[at 2090 nm, r2SCAN carried to HSE06's gap by Miller's rule] Ga19P7Se13 (space group Cm, monoclinic), wavelength: 2090: maximum phase-matched effective nonlinear coefficient at 2090 nm = 0.00 pm/V, d_eff²/n³ for phase-matched SHG at 2090 nm = 0.00 pm²/V², Kurtz–Perry effective NLO coefficient d_KP at a fundamental wavelength of 2090 nm = 49.21 pm/V, d_max at 2090 nm for E(2ω) ∥ E(ω) = 103.71 pm/V